hafnium zirconium nickel antimonide Hf3Zr3NiSb2 [No. 157], neutral Zr antisite on the Hf site, 27-atom cell by DFT (r2SCAN) => D(E) averaged from about 0.4 eV below to about 0.4 eV above E_F 0.659 states/eV per atom
intermetallic Ca2Cu7Al3 [No. 10] by DFT (r2SCAN) => D(E) averaged from about 0.4 eV below to about 0.4 eV above E_F 0.413 states/eV per atom
Cu [Fm-3m], V substituting for Cu, 1 in 27 by DFT (PBEsol) => D(E) averaged from about 0.4 eV below to about 0.4 eV above E_F 0.424 states/eV per atom, spin polarization near E_F 19.29 %, net spin magnetisation per cell 2.336 μB, largest local magnetic moment (spin contribution) 1.711 μB
ZrTe [P-6m2], S substituting for Te, 1 in 18 by rMS-RPBEl => D(E) averaged from about 0.4 eV below to about 0.4 eV above E_F 0.251 states/eV per atom